First-principles data

When Au$_2$InLaO$_4$ (C2/m) is calculated with hybrid DFT (HSE06), the formation energy per atom is -1.62 eV per atom.
We ran DFT (LDA) on AsBa$_2$H (P4/nmm) (remark: doubtful: it includes the strain energy of another functional's geometry) and found that its formation energy per atom is -0.93 eV per atom.
We ran DFT (PBEsol) on FrNa2Ag3Sb2 (R-3m) and found that its formation energy per atom is -0.26 eV per atom.
When GeN$_8$Si$_5$ (I$\bar{4}$) is calculated with RPA@r²SCAN (remark: doubtful: it includes the strain energy of another functional's geometry), the formation energy per atom is -0.93 eV per atom.
We ran r²SCAN+rVV10+SOC on CsHg (P$\bar{1}$) and found that its formation energy per atom is -0.27 eV per atom.
We ran DFT (r2SCAN) on CdHgPb$_2$Se$_4$ (I$\bar{4}$2m) and found that its formation energy per atom is -0.43 eV per atom.
We ran MACE-MPA-0 (machine-learned potential) on CoGe$_3$Pd$_2$Ti$_3$ (Amm2) and found that its formation energy per atom is -0.66 eV per atom.
We ran DFT (r2SCAN) on Y2Ir6Al (C2/m) and found that its formation energy per atom is -0.70 eV per atom.
When Al$_5$Ga$_3$N$_7$P (P3m1) is calculated with r²SCAN+D3(BJ) (remark: doubtful: it includes the strain energy of another functional's geometry), the formation energy per atom is -1.08 eV per atom.
When CoRu$_3$W (Cm) is calculated with PET-OMat-S (machine-learned potential), the formation energy per atom is 0.07 eV per atom.
When Ag2S3 (Immm) is calculated with DFT (r2SCAN), the formation energy per atom is 0.25 eV per atom.
We ran DFT (r2SCAN) on Fe$_2$Mn$_3$Ni$_2$Rh (R3m) (remark: doubtful) and found that its formation energy per atom is 0.06 eV per atom.